Calculated properties

NpLiKCl₆ (space group P3̄1c, No. 163)
functional: r2SCAN+rVV10
energy above hull: 4 meV/atom
cohesive energy: 3.94 eV/atom
density: 3.18 g/cm³
formation energy with spin-orbit coupling: -2.230 eV/atom

LiB6C (space group Amm2)
functional: r²SCAN
energy above hull: 0.0 meV/atom
cohesive energy: 6.07 eV/atom
density: 2.34 g/cm³